DFT results

Task: estimate the DFT-r2SCAN result for the neutral carbon vacancy in tetragonal YPt$_2$B$_2$C in I4/mmm (calculated in a cell of 30 atoms).
Answer: electronic DOS in a window of about ±0.4 eV centered on the Fermi energy 0.304 states/eV per atom

Q: What does WC give for tetragonal Lu$_2$SbPO$_8$ in P$\bar{4}$2m?
A: The atomic volume is 11.3 A^3/atom.

Q: What does DFT-PBEsol give for a phosphorus substitutional on nitrogen (next to 2 Hf, 3 Sc and 1 Zr) in rhombohedral ordered ScHf$_{0.75}$Zr$_{0.25}$N$_2$ in R$\bar{3}$m (substitution level 1/16)?
A: The electronic DOS in a window of about ±0.4 eV centered on the Fermi energy is 0.233 states/eV per atom.

Task: estimate the DFT-r2SCAN result for Sn substituting for Al in InGaAl2P4 in I-42m (1 in 16) (remark: doubtful).
Answer: energy of substitution 2.50 eV

Q: What does DFT-r2SCAN give for neutral antisite silver on the gold sublattice (next to 3 Ag, 4 Au and 5 Zn) in triclinic Au$_5$Ag$_4$Zn$_4$ in P$\bar{1}$ (26-atom host supercell, chemical potentials taken from the elemental phases)?
A: The E$_{form}$ is 0.25 eV.

Q: What does DFT-PBEsol give for HfZr5Si3 in Amm2?
A: The bulk modulus B$_0$ is 136 GPa.

Task: estimate the DFT-HSE06 result for the (110) surface of Ta3Pt4 in I4/mmm (4.7 Å film) (remark: doubtful: it includes the strain energy of another functional's geometry).
Answer: surface energy 2.04 J/m2

Q: What does PBEsol+D3 give for the (10$\bar{1}$1) facet of trigonal MgZn$_2$N$_2$ in P$\bar{3}$m1 (film thickness 5.1 Å) (remark: doubtful: it includes the strain energy of another functional's geometry)?
A: The surface energy is 1.66 J/m2.

Task: estimate the DFT-HSE06 result for the (11$\bar{2}$0) facet of rhombohedral Au$_2$SnSb in R3m (film thickness 8.3 Å) (remark: doubtful: it includes the strain energy of another functional's geometry).
Answer: surface energy 0.34 J/m2

Q: What does PBEsol+DMFT give for a Ti dopant on a Zn site (Ti_Zn) in stannite Cu₂ZnGeS₄ (1 out of 5)?
A: The max. long-lived d moment (PM state) is 1.748 Bohr magnetons and the max. instantaneous d moment is 2.093 Bohr magnetons.

Task: estimate the DFT-r2SCAN result for the (110) surface of TaCoAl2 in P4/mmm (8.0 Å film).
Answer: theoretical energy band gap 0.00 eV

Task: estimate the rVV10 result for the neutral tellurium self-interstitial in trigonal ordered PtSe$_{1.8}$Te$_{0.2}$ in P3m1 (45-atom host supercell, chemical potentials taken from the elemental phases).
Answer: E$_{form}$ 2.60 eV

Task: estimate the DFT-r2SCAN result for the (100) facet of orthorhombic ZrRh$_2$ in Pnma (film thickness 11.1 Å) (remark: doubtful: it includes the strain energy of another functional's geometry).
Answer: surface energy 2.16 J/m2

Task: estimate the SevenNet-0 (machine-learned potential) result for the (110) facet of orthorhombic IrRh$_3$ in Pmmm (film thickness 4.4 Å).
Answer: surface energy 1.35 J/m2

Task: estimate the DFT-PBEsol result for a manganese substitutional on platinum in A15 Nb$_3$Pt in Pm$\bar{3}$n (substitution level 1/8).
Answer: energy of substitution 1.27 eV

Q: What does DFT-r2SCAN give for orthorhombic Ir$_4$Rh$_3$ in Fmmm?
A: The atomic volume is 14.0 A^3/atom.

Q: What does MACE-MPA-0 (machine-learned potential) give for W substituting for Co in Co2FeAl in Fm-3m (1 in 16)?
A: The energy of substitution is 1.85 eV.

Q: What does PET-OMat-S (machine-learned potential) give for neutral antisite arsenic on the copper sublattice in monoclinic ordered Cs$_{0.5}$Rb$_{1.5}$CuAs in Pm (32-atom host supercell, chemical potentials taken from the elemental phases)?
A: The E$_{form}$ is 0.14 eV.

Task: estimate the TASK result for the (10$\bar{1}$0) facet of trigonal HgPo in P3$_1$21 (film thickness 5.3 Å).
Answer: E$_{vac}$ − E$_{CBM}$ 3.65 eV

Task: estimate the DFT-PBEsol result for rhombohedral ordered Ga$_{0.4}$Al$_{0.6}$P in R3m.
Answer: theoretical E$_g$ (direct) 1.933 eV

Q: What does PET-OMat-S (machine-learned potential) give for hexagonal YZrCu$_2$Ga$_2$ in P$\bar{6}$m2?
A: The VRH shear modulus G is 55.22 GPa, the Young's modulus E in the Hill approximation is 138.6 GPa, the elastic stiffness constant C$_{11}$ is 186.0 GPa, the elastic stiffness constant C$_{12}$ is 57.49 GPa, the elastic stiffness constant C$_{13}$ is 59.87 GPa and the elastic stiffness constant C$_{33}$ is 131.1 GPa.

Task: estimate the DFT-HSE06 result for ThNiPb in F-43m.
Answer: electron effective mass m* 0.24 m₀

Task: estimate the DFT-HSE06 result for the neutral titanium vacancy in rhombohedral Ti$_2$TaMo$_2$ in R$\bar{3}$m (calculated in a cell of 35 atoms).
Answer: electronic DOS in a window of about ±0.4 eV centered on the Fermi energy 0.775 states/eV per atom

Q: What does r2SCAN+rVV10 give for VCrCl4I2 in C2/m (remark: not the ground state)?
A: The largest atomic spin magnetic moment is 2.856 Bohr magnetons.